tetragonal LaAgMo2O8 (silver lanthanum molybdate) (space group I-4) by PBEsol => ⟨ε∞⟩ 5.049, directionally averaged long-wavelength refractive index 2.247
cubic SrTiO3 (space group Pm-3m) by PBEsol => ⟨ε∞⟩ 6.356, directionally averaged long-wavelength refractive index 2.521, optical birefringence (extraordinary minus ordinary) 0.000; vs experiment: electronic permittivity 6.1 (refractive index squared), refractive index 2.49 (average index); SrTiO3 (phase not stated): size of the birefringence 0.001 (single crystal, 99% 18O-substituted, ferroelectric, approximate low-temperature maximum, zero field, rotating analyzer)
orthorhombic Ti2N2S (space group Cmc2_1) by r2SCAN+D3(BJ) => ⟨ε∞⟩ 7.180, directionally averaged long-wavelength refractive index 2.680
monoclinic BaCaAuO2Cl (space group P2/m) by PBEsol => ⟨ε∞⟩ 3.976, directionally averaged long-wavelength refractive index 1.994
PbCd3SSe3 (space group Pmm2) by PBEsol => ⟨ε∞⟩ 7.447, directionally averaged long-wavelength refractive index 2.729
rhombohedral Ti3Si5C8 (space group R3m) by r2SCAN => ⟨ε∞⟩ 10.45, directionally averaged long-wavelength refractive index 3.232
monoclinic CaMg3C6 (calcium magnesium carbide) (space group Pm) by PBEsol => ⟨ε∞⟩ 5.920, directionally averaged long-wavelength refractive index 2.433
trigonal BaVAsO6 (space group P312) by HLE16 => ⟨ε∞⟩ 4.289, directionally averaged long-wavelength refractive index 2.071
rhombohedral K3InF4 (potassium indium fluoride) (space group R3m) by PBEsol => ⟨ε∞⟩ 2.743, directionally averaged long-wavelength refractive index 1.656
monoclinic In3AlGa2P6 (indium aluminum gallium phosphide) (space group Cm) by r2SCAN => ⟨ε∞⟩ 9.169, directionally averaged long-wavelength refractive index 3.028
monoclinic Al3GaO4 (aluminum gallium oxide) (space group C2) by PBEsol => ⟨ε∞⟩ 4.544, directionally averaged long-wavelength refractive index 2.132
CsLiCu2Br4 (space group I222) by PBEsol => ⟨ε∞⟩ 3.345, directionally averaged long-wavelength refractive index 1.829
orthorhombic ScAsO4 (scandium arsenate) (space group Cmcm) by PBEsol => ⟨ε∞⟩ 3.799, directionally averaged long-wavelength refractive index 1.949
tetragonal K3RbLi4Te4 (potassium rubidium lithium telluride) (space group I4mm) by PBEsol => ⟨ε∞⟩ 4.590, directionally averaged long-wavelength refractive index 2.142, optical birefringence (extraordinary minus ordinary) -0.082
rhombohedral CaUO4 (calcium uranate) (space group R-3m) by r2SCAN => ⟨ε∞⟩ 5.639, directionally averaged long-wavelength refractive index 2.375, optical birefringence (extraordinary minus ordinary) -0.308
monoclinic Sr2PdTeO6 (space group C2/m) by AK13 => ⟨ε∞⟩ 4.244, directionally averaged long-wavelength refractive index 2.060
tetragonal Tl2CdGeS4 (space group I-42m) by PBEsol (remark: doubtful) => ⟨ε∞⟩ 8.269, directionally averaged long-wavelength refractive index 2.876
MgZnGa2Al2O8 (space group Imm2) by PBEsol => ⟨ε∞⟩ 3.599, directionally averaged long-wavelength refractive index 1.897
trigonal LaZrSbO6 (space group P312) by EV93 => ⟨ε∞⟩ 3.985, directionally averaged long-wavelength refractive index 1.996, optical birefringence (extraordinary minus ordinary) -0.134
BaMgS2O8 (space group R-3) by PBEsol => ⟨ε∞⟩ 2.791, directionally averaged long-wavelength refractive index 1.671, optical birefringence (extraordinary minus ordinary) -0.034
Cs2CaZn2Se4 (space group C2/m) by PBEsol => ⟨ε∞⟩ 5.348, directionally averaged long-wavelength refractive index 2.312
rhombohedral Sr2ScBiO6 (strontium scandium bismuth oxide) (space group R-3) by PBEsol => ⟨ε∞⟩ 4.932, directionally averaged long-wavelength refractive index 2.221, optical birefringence (extraordinary minus ordinary) -0.022
monoclinic In3GaAl4As8 (indium gallium aluminum arsenide) (space group Pm) by PBEsol (remark: doubtful) => ⟨ε∞⟩ 11.85, directionally averaged long-wavelength refractive index 3.443
cubic BaCaScTaO6 (space group F-43m) by PBEsol => ⟨ε∞⟩ 4.915, directionally averaged long-wavelength refractive index 2.217, optical birefringence (extraordinary minus ordinary) 0.000
trigonal CaMgTe2O8 (space group P-3m1) by PBEsol => ⟨ε∞⟩ 3.330, directionally averaged long-wavelength refractive index 1.825
Ga6AsN5 (space group P31m) by PBEsol (remark: doubtful) => ⟨ε∞⟩ 7.703, directionally averaged long-wavelength refractive index 2.776
monoclinic BaCuBiSe3 (barium copper bismuth selenide) (space group P2_1/m) by N12 (remark: doubtful) => ⟨ε∞⟩ 9.479, directionally averaged long-wavelength refractive index 3.079
MgZn5Ge3O12 (space group P1) by r2SCAN => ⟨ε∞⟩ 3.173, directionally averaged long-wavelength refractive index 1.781
rock-salt strontium polonide by r2SCAN => ⟨ε∞⟩ 6.104, directionally averaged long-wavelength refractive index 2.471, optical birefringence (extraordinary minus ordinary) 0.000
orthorhombic Sr4O2TeSe (space group Amm2) by PBEsol => ⟨ε∞⟩ 5.012, directionally averaged long-wavelength refractive index 2.239
K2Rb3AuO2Te (space group Pmm2) by PBEsol => ⟨ε∞⟩ 3.456, directionally averaged long-wavelength refractive index 1.859
rhombohedral Zn3V2O8 (zinc orthovanadate) (space group R-3m) by PBEsol => ⟨ε∞⟩ 4.852, directionally averaged long-wavelength refractive index 2.203, optical birefringence (extraordinary minus ordinary) 0.047